Calculated properties

[r²SCAN+rVV10] AlN(10-10) with one NH2 on each surface Al atom and one H on each surface N atom, C atom (in C2H6Al; bonded to 3 H and Al; one of 2 alike) of the adsorbed product of the step N-H* + AlMe3 → N-AlMe2* + CH4, adsorption density 1.08 nm⁻² (remark: the product may have lower forms): shortest C–H bond length = 1.09 Å, d_max(C–H) = 1.10 Å, d(C–Al) = 2.00 Å, height relative to the topmost heavy atom of the surface before adsorption = 1.4 Å